Computed values

With r2SCAN+U, we obtain for Rb2BaPu3O12 [P-1] an average net Bader charge per Rb atom of 0.91 e, an average net Bader charge per Ba atom of 1.66 e, an average net Bader charge per Pu atom of 2.76 e and an average net Bader charge per O atom of -0.98 e. With r²SCAN, we obtain for Ba2Pt [Fm-3m] an average net Bader charge per Ba atom of 1.03 e and an average net Bader charge per Pt atom of -2.06 e. Calculations on SrScB12 [P4/mmm] with r²SCAN yield an average net Bader charge per Sr atom of 1.52 e, an average net Bader charge per Sc atom of 1.79 e and an average net Bader charge per B atom of -0.28 e. With r²SCAN, we obtain for Cs2RbYF6 [Fm-3m] an average net Bader charge per Cs atom of 0.93 e, an average net Bader charge per Rb atom of 0.90 e, an average net Bader charge per Y atom of 2.35 e and an average net Bader charge per F atom of -0.85 e. With r²SCAN, we obtain for Hf6Fe5Ir [Cmmm] an average net Bader charge per Hf atom of 1.36 e, an average net Bader charge per Fe atom of -1.18 e and an average net Bader charge per Ir atom of -2.28 e. Calculations on Ca2Ag3F8 [C2/m] with r²SCAN yield an average net Bader charge per Ag atom of 0.91 e, an average net Bader charge per Ca atom of 1.70 e and an average net Bader charge per F atom of -0.77 e. Calculations on Na2Sn(C2O4)2 [C2/c] with r²SCAN yield an average net Bader charge per Na atom of 0.90 e, an average net Bader charge per Sn atom of 1.50 e, an average net Bader charge per C atom of 1.75 e and an average net Bader charge per O atom of -1.29 e. With r2SCAN+rVV10, we obtain for CdS [Pm-3n] an average net Bader charge per Cd atom of 0.95 e and an average net Bader charge per S atom of -0.95 e. Calculations on LiTb2CuO2Se2 [P-4m2] with r²SCAN yield an average net Bader charge per Li atom of 0.87 e, an average net Bader charge per Tb atom of 2.11 e, an average net Bader charge per Cu atom of 0.25 e, an average net Bader charge per O atom of -1.39 e and an average net Bader charge per Se atom of -1.28 e. With r²SCAN, we obtain for A-type Ho2O3 an average net Bader charge per Ho atom of 2.15 e and an average net Bader charge per O atom of -1.43 e. With r2SCAN+rVV10, we obtain for Cs2Li2SiSe4 [P-1] an average net Bader charge per Cs atom of 0.80 e, an average net Bader charge per Li atom of 0.88 e, an average net Bader charge per Si atom of 2.22 e and an average net Bader charge per Se atom of -1.39 e. Calculations on Sr2Ag4Ga3Ge [P-4m2] with r²SCAN yield an average net Bader charge per Sr atom of 1.42 e, an average net Bader charge per Ag atom of -0.59 e, an average net Bader charge per Ga atom of -0.04 e and an average net Bader charge per Ge atom of -0.36 e. With r2SCAN+rVV10, we obtain for AgSbS [Pnma] an average net Bader charge per Ag atom of 0.33 e, an average net Bader charge per Sb atom of 0.45 e and an average net Bader charge per S atom of -0.78 e. With r²SCAN, we obtain for ThTc2Si2 [I4/mmm] an average net Bader charge per Th atom of 1.82 e, an average net Bader charge per Tc atom of -0.67 e and an average net Bader charge per Si atom of -0.24 e. Calculations on AgBiAuTe3 [P2_1/m] with r2SCAN+rVV10 yield an average net Bader charge per Ag atom of 0.19 e, an average net Bader charge per Bi atom of 0.72 e, an average net Bader charge per Au atom of -0.24 e and an average net Bader charge per Te atom of -0.22 e. Calculations on La5Sn3C [P6_3/mcm] with r²SCAN yield an average net Bader charge per La atom of 1.41 e, an average net Bader charge per Sn atom of -1.70 e and an average net Bader charge per C atom of -1.96 e.